Simulation summary

CsCl-type LuMg
functional: GGA-PBEsol
bulk modulus: 47 GPa